DFT results

CH3NNH/Pt(111) by detailed balance with unit sticking on r2SCAN+rVV10//rev-vdW-DF2 (remark: the same calculation in rev-vdW-DF2 missed its lab check on binding energies) -> log10(k<sub>des</sub>/s⁻¹) at 200 °C -2.8, log10(k<sub>des</sub>/s⁻¹) at 300 °C 0.6, log10(k<sub>des</sub>/s⁻¹) at 400 °C 3.0